DFT results

We ran ωB97M-V/SMD//B3LYP-D4 with no outer waters on C3H4N2(aq) (singlet, protonated at ring N; ligand, in any protonation state: pyrazole) and found that its intrinsic atomic orbital charge on the most negative donor atom is -0.34 e and its intrinsic atomic orbital charge on the most positive H is 0.366 e.
When gaseous [VMe4]2 is calculated with ωB97M(2)//PBE0-D3(BJ) (remark: a ground state's spin is unsure), the energy of the triplet relative to the singlet is 0.0 kJ/mol.
We ran transition-state theory on rev-vdW-DF2//r²SCAN+rVV10 on the reaction Ru(tmm)(CO)3 → C7H5O3Ru* + H* (by C-H scission; Ru(tmm)(CO)3 = tricarbonyl(trimethylenemethane)ruthenium) on Mo (110), bare (surface cell area 1.12 nm², p = 10 Pa) (remark: this method missed its lab check on sticking probabilities; with estimated vibrations) and found that its log10 of the reverse rate constant in s⁻¹ (250 °C) is 5.4 and its log10 of the reaction probability per collision (250 °C) is 0.0.
We ran CCSD(T)//ωB97X-D3(BJ) on dissociative ionization of gas-phase AsHF2 by electron impact to give AsF2⁺ + H + 2e⁻ (remark: not checked against measurements) and found that its thermochemical threshold energy at 0 K is 11.90 eV.